DFT results

Crystal, System, Functional, log10 of the rate constant of the forward reaction in s⁻¹ at 200 °C, log10 of the rate constant of the forward reaction in s⁻¹ at 300 °C, log10 of the rate constant of the forward reaction in s⁻¹ at 400 °C, "log10 of the reverse rate coefficient in s⁻¹ per surface site at 300 °C, for unit coverages of the reacting species"
C6* (chain) → CCCC* + C2* on Ru(0001), chain-C6: a chain of bare carbon atoms, harmonic transition-state theory on RPBE//rev-vdW-DF2, -1.3, 1.1, 2.7, 1.0